Simulation summary

Q: What does PBEsol on r2SCAN+rVV10 geometries give for a free-standing (001) film of 2 cation layers cut from polar orthorhombic (Pca21) HfO2 (polar axis c, with 2 H2O taken up on each face per 26 Å² cell) (remark: the same calculation in r2SCAN+rVV10 missed its lab check; includes the effect of the field from its faces' net charge; it may have no barrier to the lower form; rough, as the bare film leaves this phase; only metastable)?
A: The ΔE_ads per H2O vs. the bare slab (exothermic if negative) is -1.235 eV.

Q: What does r2SCAN on r2SCAN+rVV10 geometries give for a vacuum-separated ZrO2 (101) slab containing 8 cation planes and constructed from the non-centrosymmetric orthorhombic structure (space group Pca2_1) (polar direction c, 37 Å² surface cell with 1 H⁺ attached to the negative face and 1 Cl⁻ to the positive face) (remark: not checked against measurements; the bare film is only metastable)?
A: The adsorption energy ΔE_ads of HCl on the bare slab, normalized per pair of surface charges added (negative if stabilizing) is -3.641 eV.